{"formula": "MgCd6S7", "sg": "R3m", "xc": "MS2", "theoretical Eg (direct) [eV]": 1.646}
{"formula": "tetragonal CHN", "xc": "M05-2X", "theoretical Eg (direct) [eV]": 12.00}
{"formula": "Zn5SnS5Se", "sg": "Pm, monoclinic", "xc": "HSE06", "theoretical Eg (direct) [eV]": 2.424}
{"formula": "SrSbO3", "sg": "C2/m, monoclinic", "case": "in the unit cell of SrBiO3", "xc": "revM06", "theoretical Eg (direct) [eV]": 4.594, "median photon energy hν for optical transitions [eV]": 9.054}
{"formula": "KLiCrO4", "sg": "I-4, tetragonal", "xc": "LDA", "theoretical Eg (direct) [eV]": 3.134}
{"formula": "C14H12N2S4", "sg": "P-1, triclinic", "xc": "HSE06+D3(BJ)", "theoretical Eg (direct) [eV]": 1.631}
{"formula": "Ba5SrTi4O14", "sg": "Amm2", "xc": "Hartree-Fock", "theoretical Eg (direct) [eV]": 12.25}
{"formula": "C15H10Te2", "sg": "P-1, triclinic", "xc": "r2SCAN", "theoretical Eg (direct) [eV]": 0.545}
{"formula": "InGa3AsSb3", "sg": "Pmm2", "xc": "r2SCANh", "theoretical Eg (direct) [eV]": 0.574}
{"formula": "Li2MgC2O6", "sg": "R-3, rhombohedral", "xc": "PBEsol", "theoretical Eg (direct) [eV]": 5.205}
{"formula": "ZnCu2In2S5", "sg": "P1, triclinic", "xc": "HSEsol", "theoretical Eg (direct) [eV]": 0.913}
{"formula": "PbTiAs2O8", "sg": "C2/m, monoclinic", "case": "+4.5% equibiaxial strain in (010)", "xc": "GLLB-SC", "theoretical Eg (direct) [eV]": 4.806}
{"formula": "CBr3F3Ge", "sg": "C2/m, monoclinic", "case": "under 3 GPa", "xc": "ωB97X", "theoretical Eg (direct) [eV]": 9.578}
{"formula": "CTe2", "sg": "P42/mnm, tetragonal", "xc": "LDA", "theoretical Eg (direct) [eV]": 1.417}
{"formula": "AgLi2IrH6", "sg": "P-3m1", "case": "+1% biaxial strain in the (0001) plane, other dimensions held", "xc": "HSE06", "theoretical Eg (direct) [eV]": 3.871}
{"formula": "OsAsSe", "sg": "P21/c", "xc": "TASK", "theoretical Eg (direct) [eV]": 1.563}
{"formula": "SiC", "sg": "P3m1, trigonal", "case": "+2% strain along the [1-100] axis, no transverse cell relaxation", "xc": "HSE06", "theoretical Eg (direct) [eV]": 3.811, "median photon energy hν for optical transitions [eV]": 8.751, "ΔE vs. the undeformed cell [meV/atom]": 6.600, "uniaxial stress σ (positive in tension) [GPa]": 10.28, "measured": "unstrained SiC (3C, F-43m): smallest direct gap = 6.0 eV (298 K)"}
{"formula": "C14H8Se2", "sg": "P21/c, monoclinic", "xc": "r2SCAN", "theoretical Eg (direct) [eV]": 2.545}
{"formula": "C3H3BrN2O3", "sg": "P21/m, monoclinic", "case": "+1% equibiaxial strain in (100)", "xc": "SCAN+rVV10", "theoretical Eg (direct) [eV]": 3.416}
{"formula": "ThRhAs", "sg": "F-43m", "case": "on the lattice of ThRhSb", "xc": "HSE06", "theoretical Eg (direct) [eV]": 0.759, "hole conductivity effective mass (directional harmonic mean) [m_0]": 0.197}
{"formula": "C18H10S4", "sg": "P-1, triclinic", "case": "under 6 GPa", "xc": "r2SCAN+rVV10", "theoretical Eg (direct) [eV]": 0.740}
{"formula": "anorpiment (As2S3)", "case": "under 2 GPa", "xc": "LDA", "theoretical Eg (direct) [eV]": 1.659, "measured": "As2S3 (phase not stated) at ambient pressure: smallest direct gap = 2.9 eV (single crystal, 10 K, strong direct-transition edge, optical absorption)"}
{"formula": "C6H8Cl2N2Pd", "sg": "P2/c, monoclinic", "case": "+2% equibiaxial strain in (010)", "xc": "B3LYP", "theoretical Eg (direct) [eV]": 3.450}
{"formula": "Ba2Pb4HfO8", "sg": "I4/mmm", "xc": "N12-SX", "theoretical Eg (direct) [eV]": 1.889}